{"compound": "pristine RuAl(110)", "system": "surface Ru atom (bonded to 6 Al and 4 Ru, and to C and O of the adsorbate; 0.1 Å above the adsorbate-free surface's top heavy atom) beside intact adsorbed EtCOOH, adsorbed at an areal density of 1.00/nm²", "method": "r2SCAN+rVV10", "shortest Ru–Al bond length [Å]": 2.54, "max. Ru-Al bond distance [Å]": 2.72, "minimum bond distance r_min(Ru–Ru) [Å]": 2.90, "maximum Ru–Ru bond length [Å]": 3.03, "surface–adsorbate Ru–C bond length [Å]": 2.07, "surface–adsorbate Ru–O bond length [Å]": 2.22}